{"compound": "bare Cu(111)", "system": "surface Cu atom (bonded to 9 Cu, and to Ge of the adsorbate; level with the adsorbate-free surface's top heavy atom) beside the adsorbed product of the step GeH4 → GeH3* + H*, coverage 1.14 per nm²", "method": "r2SCAN ΔSCF on r2SCAN+rVV10 geometries", "remark": "its lab check passed, but had no case like this; the product may have lower forms", "Cu 2p3/2 core-level binding energy (CLBE, Fermi-level reference, aligned to one measured peak) [eV]": 932.88, "Cu 2p3/2 binding energy shift relative to the substrate peak [eV]": 0.07, "initial-state contribution to the Cu 2p3/2 core-level shift relative to the substrate peak [eV]": 0.09, "relaxation contribution to the Cu 2p3/2 chemical shift with respect to the substrate peak [eV]": -0.02}